According to r²SCAN+rVV10, the reaction Si-H* + Ti(NMe2)4 → Si-Ti(NMe2)3* + HNMe2 (ligand exchange on a hydrogen-ended surface) on hydrogen-terminated (100) surface of Si0.5Ge0.5 (2×1 reconstruction, one H per dimer atom) (1.22 nm² cell) (remark: one random arrangement of the alloy; the saddle covers only part of the step) has a transition-state interatomic distance of the H–N bond made in the reaction of 1.29 Å, a transition-state interatomic distance of the Ti–Si bond made in the reaction of 4.38 Å, a TS bond length of the Si–H bond that is cleaved of 1.85 Å, a TS bond length of the Ti–N bond that is cleaved of 2.03 Å and a lower bound on ν_imag at the transition state of 816 cm^-1. At the r²SCAN+rVV10 level, the reaction N-H* + N-Ga(NH2)2* → (N)2Ga(NH2)* + NH3 (condensation; following N-H* + GaMe3 → N-GaMe2* + CH4 and then N-GaMe2* + NH3 → N-GaMe(NH2)* + CH4 and then N-GaMe(NH2)* + NH3 → N-Ga(NH2)2* + CH4; the grafted Ga is bonded to one N and one NH2 of the surface) on AlN(10-10) with NH2 on every surface Al and H on every surface N, one per atom (0.93 nm² cell) shows a transition-state interatomic distance of the H–N bond made in the reaction of 1.35 Å, a TS bond length of the N–H bond that is cleaved of 1.28 Å, a TS bond length of the Ga–N bond that is cleaved of 1.99 Å and a lower bound on ν_imag at the transition state of 1006 cm^-1.